Computed values

Crystal & Space group & Functional & Calculated band gap [eV] \\
\hline
Li2MgPuO4 & I-4m2 & r²SCAN+U & 1.97 \\